orthorhombic Mg2RhIrSn4 (space group Amm2) by r²SCAN -> CIELAB lightness L* 77, redness (a*) 0.00, b* 3, chroma C* 3
rhombohedral YCuAu4Zn2 (space group R-3m) by r²SCAN -> imaginary part of the dielectric constant due to interband transitions at 3 eV 5.6, imaginary part of the dielectric constant due to interband transitions at 5 eV 5.3
tetragonal Sc5GaSb2 (space group I4/mcm) by r²SCAN -> Vzz at the Ga nucleus 7.59 ×10²¹ V/m², η of the EFG at Ga 0.00, magnitude of the Ga quadrupole coupling constant 31.4 MHz, Ga NQR frequency ν_NQR (highest line) 15.7 MHz, Vzz at the Sb nucleus -11.7 ×10²¹ V/m², η of the EFG at Sb 0.99
hexagonal Mg14TiZn (space group P-6m2) by r²SCAN -> 3d-projected electron count per Ti site in the occupied bands 3.3, centre of gravity of the occupied Ti 3d states with respect to the Fermi energy -0.86 eV, 3d-projected electron count per Zn site in the occupied bands 10, centre of gravity of the occupied Zn 3d states with respect to the Fermi energy -7.35 eV
Mg5ZnGa6 (space group Immm) by r²SCAN -> Vzz at the Zn nucleus -0.83 ×10²¹ V/m², η of the EFG at Zn 0.33, magnitude of the Zn quadrupole coupling constant 2.46 MHz, Zn NQR frequency ν_NQR (highest line) 0.723 MHz
monoclinic RbYCl4 (space group C2/c) by r²SCAN+rVV10 -> energy separation ΔE to the next valence band 0.07 eV
orthorhombic SrCaHf2O6 (space group Pmc21) by r²SCAN -> elastic constant C11 309 GPa, elastic constant C12 94.7 GPa, elastic constant C13 93.1 GPa, elastic constant C22 281 GPa, elastic constant C23 120 GPa, elastic constant C33 298 GPa
monoclinic Ti3NbCo (space group C2/m) by r²SCAN -> T_Curie 337 K, magnetic transition temperature (MFA) 456 K, Curie-Weiss temperature θCW 456 K, magnon band width 291 meV
orthorhombic Co5Rh (space group Amm2) by r²SCAN -> volume dependence of the magnetic moment, ∂ln m/∂ln V 0.61, bulk modulus B 222 GPa
orthorhombic LaGaAl2 (space group Cmcm) by r²SCAN -> resistivity–mean free path product along the worst axis 38.2 ×10⁻¹⁶ Ω m²
monoclinic Cu3AgAl2 (space group C2/c) by r²SCAN -> ħω_p (intraband, unscreened) 6.54 eV, minimum principal-axis bare plasma energy ħω_p,min 5.40 eV, first (lowest) plasmon energy 15.55 eV, plasmonic quality factor −ε1/ε2 at 633 nm 0.48, total solar absorptance of an opaque surface 27 %, daylight transmittance of a 10 nm film 23 %
monoclinic MgH4S2Cl2 (space group C2/m) by r²SCAN+rVV10 -> effective electron mass in the b direction 0.36 m0, me* at 28° from the ab-plane normal 0.39 m0, effective mass of electrons at an angle of 3° to [10−1] 0.47 m0